{"compound": "the gas-phase dissociation InH2(OSiMe3)⁻ → InH(OSiMe3)⁻ + H", "method": "ωB97M-V//ωB97X-D3(BJ)", "remark": "not checked against measurements", "dissociation energy (T = 0 K) [eV]": 1.79}
{"compound": "gas-phase dissociation MoCl4(NEt2)⁺ → MoCl4⁺ + NEt2", "method": "ωB97M-V//ωB97X-D3(BJ)", "remark": "not checked against measurements; far from the other functionals; the ion is at best metastable", "dissociation energy (T = 0 K) [eV]": 2.29}